Computed values

SrGeF in R3̄m, rhombohedral / WC / calculated VBM–CBM gap: 0.43 eV
Cs₂CO₃ in P2₁/c, monoclinic, neutral Cs monovacancy (V(Cs)) (12-fold site), supercell of 24 atoms / DD-r2SCANH / calculated widest band gap in the vicinity of the Fermi level: 5.217 eV / calculated occupied-unoccupied gap: 1.432 eV / maximum spin magnetic moment on a single atom: 0.395 μ_B
beta-InSe in P63/mmc, Mn substituting for In, 1 in 16 / r2SCAN+D3(BJ) / unit cell dimension a: 4.032 angstrom / unit-cell parameter c: 16.78 angstrom / avg. dopant–NN distance (4 neighbors): 2.558 angstrom / volumetric strain based on volume per atom: -0.892 %
CaZnOS (112̄0) surface in P6₃mc, hexagonal, 9.3 Å thick film / GGA-PBEsol / ionization energy: 5.16 eV
TiV₅ in C2/m, monoclinic, Ti-site Hf (Hf(Ti)), 1 of 4 replaced / MS-PBEl (remark: doubtful: it includes the strain energy of another functional's geometry) / substitution energy E_sub: 0.37 eV
ordered In₀.₄Ga₀.₆Sb in I4̄m2, tetragonal, neutral In monovacancy (V(In)), relative to the pure elements, supercell of 30 atoms / r2SCAN+D3(BJ)-ATM+SOC (remark: doubtful: it includes the strain energy of another functional's geometry) / defect formation enthalpy ΔH_f: 2.50 eV
BiAt in C2/m, monoclinic, Bi-site As (As(Bi)) (3-fold site), 1 of 12 replaced / HSE06+D3(BJ) / calculated widest band gap in the vicinity of the Fermi level: 0.799 eV / calculated occupied-unoccupied gap: 0.799 eV
AgCu₅Zn₄ (110) surface in P4/mmm, tetragonal, 4.2 Å thick film / HSE06 (remark: doubtful: the cells may differ in a second way, such as a distortion that only some of them made, so their differences needn't come from the stated change) / DOS within ~0.2 eV of E_F: 0.337 states/eV per atom
HgZn₂O₃ in Fdd2, orthorhombic / SevenNet-0 (machine-learned potential) / formation energy per atom: -1.03 eV atom⁻¹
Ga₆PAs₅ in Cm, monoclinic / HSE06@PBE / calculated lowest direct band-gap energy E_dir: 1.448 eV
Ti₂FeIr₂CuAl₂ in P4̄m2, tetragonal, Cu-site Au (Au(Cu)), 1 of 4 replaced / TM / DOS within ~0.4 eV of E_F: 0.489 states/eV per atom / spin polarisation in the vicinity of the Fermi level: 34.74 % / total magnetization of the cell: 1.767 μ_B / maximum spin magnetic moment on a single atom: 0.757 μ_B
HfVSe₃Te in Cm, monoclinic, nanosheet, 2-layer-thick film / r2SCAN+D3(BJ) / calculated VBM–CBM gap: 0.00 eV
Ti₂CSb in R3̄m, rhombohedral / vdW-DF-cx (remark: doubtful: it includes the strain energy of another functional's geometry) / formation energy per atom: -0.73 eV atom⁻¹
RbTl3I4 in Cmmm, neutral Rb vacancy, 32-atom cell, from the pure elements / r²SCAN / defect formation enthalpy ΔH_f: 4.10 eV
ordered Ge₀.₅Si₀.₅O₂ (010) surface in Cmmm, orthorhombic, 15.3 Å thick film / HSE06 / calculated lowest direct band-gap energy E_dir: 4.440 eV
Fe₂Pd₆Cu (010) surface in Fmmm, orthorhombic, 10.9 Å thick film / r²SCAN / DOS within ~0.2 eV of E_F: 0.502 states/eV per atom / spin polarisation in the vicinity of the Fermi level: -46.80 % / maximum spin magnetic moment on a single atom: 3.549 μ_B